According to PBE0-D3(BJ) on r²SCAN+rVV10 geometries, one N2 molecule in low-density amorphous form of SiO2 (at the migration bottleneck of one glass model, centred 2.66 Å from the nearest atom before gas insertion, tightest contact 2.74 Å from guest N to host O) (remark: not checked against measurements; the glass is a bond-switching model; what the saddle joins is unconfirmed; the barrier is only a lower bound for its path; one of the path's saddles is unconfirmed, so the barrier may be too low) has a barrier to permeation (highest point of the easiest path through the glass, relative to the free gas) of -0.04 eV and a barrier to diffusion (highest point of the easiest path through the glass, relative to the lowest site) of 0.24 eV.